First-principles data

According to r²SCAN, an O atom (bonded to 3 In and 1 Zn; 2.73 Å from the defect) at an O vacancy holding one H (charge +1; as H on metal; the missing O was bonded to 3 In; nearest metals In at 2.0 Å, In at 2.1 Å, In at 2.3 Å, Zn at 3.1 Å and In at 3.1 Å) in amorphous InGaZnO4 (remark: not checked against measurements; a learned potential made the glass; without the cell's charged background, about 0.2 eV higher per unit of positive charge; with the core hole its sign may differ) has an O 1s binding energy shift without final-state effects, relative to the O average in the defect-free film of 0.16 eV and an initial-state oxygen 1s core-electron binding energy minus that of the same atom without the defect of 0.05 eV.